DFT results

r2SCAN+rVV10 run on P21/c LaTaO4(001) on Fd-3m Si(110), fit 2 finished: work of separation (WoS) = 1.28 J/m2, d_min (film–substrate) = 1.66 Å, dipole potential step across the interface = -1.78 eV
r2SCAN+rVV10 run on F4̄3m BP(110) on top of F4̄3m TaRuSb(110) finished: work of separation (WoS) = 2.75 J/m2, d_min (film–substrate) = 2.28 Å, dipole potential step across the interface = 1.17 eV
r²SCAN run on Ca impurity in Ni at T = 600 K finished: free energy of solute segregation to grain boundaries = -1.51 eV, segregation energy at the most favorable site = -1.68 eV, misfit volume ΔV = 11.5 Å3
r2SCAN+rVV10 run on Fm3̄m NaCl(100) on top of Fd3̄m Si(111), coincidence cell 4 finished: d_min (film–substrate) = 2.30 Å
r2SCAN+rVV10 run on Fm3̄m Li₂Te(111) on top of I4/mmm La₂O₂Te(101), coincidence cell 2 finished: work of separation (WoS) = 0.827 J/m2, d_min (film–substrate) = 1.88 Å, dipole potential step across the interface = 1.18 eV
r2SCAN+rVV10 with HSE06 band edges run on Ag(001)/WO₃(001) interface finished: ΦBn = 0.289 eV
r2SCAN+rVV10 run on Cc Cu₂SiS₃(010) on top of Fm3̄m LiI(110), coincidence cell 2 finished: work of separation (WoS) = 0.317 J/m2, d_min (film–substrate) = 2.42 Å, dipole potential step across the interface = 0.634 eV
r2SCAN with hybrid band edges run on a-Ti₀.₆Hf₀.₄O₁.₇₁N₀.₁₉/4H-SiC stack (remark: a learned potential made the glass; this method failed a lab check: barrier for electrons) finished: conduction-band edge of the insulator above that of the semiconductor = -0.385 eV
r2SCAN+rVV10 run on Ti₂Ge₃Si in Pmma, partner: MgO(001), face: (0 1 0) finished: work of adhesion to the MgO(001) surface from r2SCAN with the rVV10 van der Waals correction = 0.77 J/m2, r2SCAN+rVV10 wetting ratio with MgO(001) = 0.19
r2SCAN+rVV10 run on P42/mnm MgF2(110) on Pnma YF3(010) finished: work of separation (WoS) = 0.877 J/m2, d_min (film–substrate) = 1.92 Å, dipole potential step across the interface = 1.09 eV
r2SCAN+rVV10 run on P63/mmc Mg(0001) on P-62m NaO(0001), fit 2 finished: d_min (film–substrate) = 1.91 Å, dipole potential step across the interface = 2.15 eV
r2SCAN+rVV10 run on phosphorene monolayer contacted by Y(0001) (remark: the sheet didn't stay whole) finished: unrelaxed work of adhesion = 3.88 J/m2, height of the monolayer above the substrate surface = 2.09 Å, WF of the contact = 3.35 eV, vacuum level with the sheet relative to that without it = 1.17 eV
r2SCAN+rVV10 run on Fm3̄m Au(110) on top of I4̄2d CuAlTe₂(110) finished: d_min (film–substrate) = 2.58 Å, dipole potential step across the interface = 0.193 eV
HSE06 + SOC run on junction between SiGe (Ge content 68.75%) and SiGe (Ge content 31.25%) grown on Si(001) finished: conduction-band edge of the second layer above that of the first layer = -0.145 eV, valence-band edge of the first layer above that of the second layer = 0.390 eV, calculated band gap of the first layer = 0.651 eV, calculated band gap of the second layer = 0.896 eV
r2SCAN+rVV10 run on I4/mmm ZrAl3(001) on R-3 Mo3Te4(11-20) finished: work of separation (WoS) = 1.45 J/m2, d_min (film–substrate) = 2.54 Å, ΔΦ (film relative to the substrate) = -0.911 eV
r2SCAN+rVV10 run on R3̄m RbHoSe₂(101̄1) on top of P6₃mc ZnO(101̄0) finished: work of separation (WoS) = 0.619 J/m2, d_min (film–substrate) = 2.31 Å, dipole potential step across the interface = -1.58 eV